Simulation summary

## ZrInAl2 (space group P4/mmm), (212) slab
r2SCAN meta-GGA results
electron work function: 4.2 eV

## PdSe (space group P42/m), (312) slab
r2SCAN meta-GGA results
electron work function: 5.1 eV

## Ti2Mo3S (space group P4/nmm), (001) surface
rev-vdW-DF2 results
electron work function: 4.3 eV

## TiTe3 (space group P21/m), (001) slab
r2SCAN+D4 results
electron work function: 4.8 eV

## Zr2AuN (space group Cmcm), (010) slab
r2SCAN meta-GGA results
electron work function: 4.6 eV

## Mn5Ga2Si (space group I4/mmm), (100) slab
r2SCAN meta-GGA results
electron work function: 4.5 eV

## Hf4Hg3PbN2 (space group P-3m1), (0001) slab
r2SCAN meta-GGA results
electron work function: 4.3 eV

## LaNiSi2 (space group Cmcm), (001) surface, no spin
DFT-LDA results
electron work function: 4.0 eV